Computed values

When TiCo7 in Fm-3m, no. 225 is calculated with DFT (PBEsol), the volume is 10.8 Å³ per atom.

We ran r2SCAN meta-GGA on TaVSi2As2 in P4mm (+1.2% biaxial strain in the (110) plane) and found that its volume is 15.5 Å³ per atom.